Computed values

| formula | symmetry | method | result |
|---|---|---|---|
| PdPrSi3 | #107 | DFT-r2SCAN | solar absorption efficiency of a flat surface 39 %; plasmonic quality factor −ε_1/ε_2 at 300 nm 0.50; reflectance (300 nm) 58 %; visible light transmittance of a film 10 nm thick 19 %; reflectance difference between polarizations at 300 nm 3 points; second-highest principal plasma energy divided by the highest 1 |
| Al3InY2 | #194 | DFT-r2SCAN | solar absorption efficiency of a flat surface 42 %; plasmonic quality factor −ε_1/ε_2 at 250 nm 0.90; reflectance (250 nm) 63 %; reflectance difference between polarizations at 250 nm 3 points |
| Hg2Cd | I4/mmm | DFT-r2SCAN | solar absorption efficiency of a flat surface 21 %; plasmonic quality factor −ε_1/ε_2 at 633 nm 1.57; reflectance (633 nm) 78 %; visible light transmittance of a film 10 nm thick 29 %; reflectance difference between polarizations at 633 nm 22 points; second-highest principal plasma energy divided by the highest 0.85 |
| Cd7Li2Pt3 | #164 | DFT-r2SCAN | solar absorption efficiency of a flat surface 23 %; plasmonic quality factor −ε_1/ε_2 at 633 nm 2.45; reflectance (633 nm) 82 %; visible light transmittance of a film 10 nm thick 53 %; reflectance difference between polarizations at 633 nm 0 points; second-highest principal plasma energy divided by the highest 1 |
| CsTaTe3 | #194 | r²SCAN+rVV10 | solar absorption efficiency of a flat surface 64 %; plasmonic quality factor −ε_1/ε_2 at 633 nm 0.00; reflectance (633 nm) 36 %; visible light transmittance of a film 10 nm thick 59 %; reflectance difference between polarizations at 633 nm 34 points |
| BaPt2Ga2 | I4/mmm | DFT-r2SCAN | solar absorption efficiency of a flat surface 36 %; plasmonic quality factor −ε_1/ε_2 at 633 nm 0.76; reflectance (633 nm) 65 %; visible light transmittance of a film 10 nm thick 34 %; reflectance difference between polarizations at 633 nm 11 points; imaginary part of the interband dielectric function averaged over 800–2500 nm 24.1 |
| YBiTe6 | Amm2 | r²SCAN+rVV10 | solar absorption efficiency of a flat surface 39 %; plasmonic quality factor −ε_1/ε_2 at 633 nm 0.33; reflectance (633 nm) 60 % |
| RaAu2 | P6/mmm | DFT-r2SCAN | solar absorption efficiency of a flat surface 53 %; plasmonic quality factor −ε_1/ε_2 at 633 nm 0.00; reflectance (633 nm) 45 %; visible light transmittance of a film 10 nm thick 36 % |
| LuSc2Te3 | #194 | DFT-r2SCAN | solar absorption efficiency of a flat surface 49 %; plasmonic quality factor −ε_1/ε_2 at 633 nm 0.62; reflectance (633 nm) 46 %; T_vis (10 nm film) 72 % |
| ZrCl3 | P63/mcm | DFT-r2SCAN | solar absorption efficiency of a flat surface 69 %; plasmonic quality factor −ε_1/ε_2 at 633 nm 0.00; reflectance (633 nm) 36 %; reflectance difference between polarizations at 633 nm 76 points |
| TiRhGa | F-43m | DFT-r2SCAN | solar absorption efficiency of a flat surface 47 %; plasmonic quality factor −ε_1/ε_2 at 633 nm 0.00; reflectance (633 nm) 56 %; visible light transmittance of a film 10 nm thick 22 %; reflectance difference between polarizations at 633 nm 0 points; imaginary part of the interband dielectric function averaged over 800–2500 nm 24.9 |
| NiPbY | #62 | DFT-r2SCAN | solar absorption efficiency of a flat surface 50 %; plasmonic quality factor −ε_1/ε_2 at 633 nm 0.00; reflectance (633 nm) 46 %; visible light transmittance of a film 10 nm thick 31 %; reflectance difference between polarizations at 633 nm 15 points; color coordinate difference a* − b* 0.00 |